Computed values

La2InN3 in C2/c was studied in r²SCANh, where its electronic permittivity equals 7.28, its lowest optical vibration at Γ equals 48 cm⁻¹ and its highest vibration at Γ, with the longitudinal shift equals 740 cm⁻¹.

CoPdH2 in C2/m, monoclinic was studied in DFT (r2SCAN), where its energy of formation equals 0.03 eV/atom.

Within DFT (r2SCAN), In8Pb2Sn in R-3m, rhombohedral is found to have a net moment of 0.00 μB/atom.

A (10-10)-oriented surface of TiGe2 (titanium digermanide) in P6222, hexagonal was studied in DFT (r2SCAN), where its surface energy equals 1.44 J/m2.

Within DFT (r2SCAN), K3Cu2MgF9 in Cmcm is found to have an energy of formation of -2.77 eV/atom.

Within DFT (r2SCAN), Sr3MgGe2O8 in C2/c, monoclinic is found to have a bulk modulus of 98 GPa.

Within r²SCAN+U, the (01-12) surface of NiPd(BO3)2 in R-3 is found to have a surface energy of 1.19 J/m2.

Within r²SCAN+U, Gd2CuTiO6 in P-1, triclinic is found to have a net moment of 0.00 μB/atom.

Within strained cells' stresses (r²SCAN+rVV10), PbPtSe3 in R-3 is found to have a longitudinal modulus, as AMSET was given it of 74 GPa.

Within MPB, on r²SCAN with the gap of HSE06, LiSr3Y3Sn5O18 in P21/m is found to have a shortest wavelength at which a waveguide's dispersion is anomalous of 587 nm.

Within r²SCAN+rVV10, Hf3Te2Se4 in P31m is found to have a net moment of 0.00 μB/atom.

Ag2AlBO4 in I-4 was studied in r²SCAN's bands fitted to HSE06's (with spin-orbit coupling), where its band gap of the bands used, in HSE06 with spin-orbit coupling equals 2.44 eV.

NaNdF4 in P3, trigonal was studied in DFT (r2SCAN), where its volume equals 13.1 Å³/atom.

Within DFT (r2SCAN), RuAl4 in Cmmm, orthorhombic is found to have a volume of 16.2 Å³/atom.

Within DFT (r2SCAN), YCoC in P42/mmc is found to have a bulk modulus of 136 GPa.

Within r²SCAN+rVV10, Zn2SnS2Cl4 in P-4m2, tetragonal is found to have a computed Kane energy of the transition across the least direct gap of 1.23 eV.